DFT results

Bi4Sb2Te4S5, sheet / DFT (PBEsol) / alloy formation energy referenced to the corresponding Bi<sub>4</sub>Sb<sub>2</sub>Te<sub>9</sub> and Bi<sub>4</sub>Sb<sub>2</sub>S<sub>9</sub> sheets: 36.52 meV per atom